DFT results

monoclinic HZO (HfZrO4) in No. 7, -1.5% biaxial strain in the (001) plane by HSE06@PBE -> theoretical smallest direct gap 6.206 eV
PbCdSSe in P63mc, -1.5% uniaxial strain along [0001] by GLLB-SC -> theoretical smallest direct gap 2.253 eV
tetragonal PbTiO3 in P4mm by LAK -> theoretical smallest direct gap 3.482 eV
orthorhombic Hg2Zn3SeTe4 in No. 44, +3% biaxial strain in the (001) plane by HSEsol -> theoretical smallest direct gap 0.962 eV
Ti2S3Se, 2D sheet, on the lattice of Hf2S3Se by r2SCAN meta-GGA (remark: doubtful: the cells may differ in a second way, such as a distortion that only some of them made, so their differences needn't come from the stated change) -> theoretical smallest direct gap 0.803 eV
Sc2YAlO6 in R3 by HSE06 hybrid DFT -> theoretical smallest direct gap 6.268 eV
tetragonal Cs2ClBr in No. 123, +3% biaxial strain in the (001) plane, other dimensions held by HSE06 hybrid DFT -> theoretical smallest direct gap 5.750 eV
monoclinic WMoTe4 in No. 8 by HSE06@PBE -> theoretical smallest direct gap 1.484 eV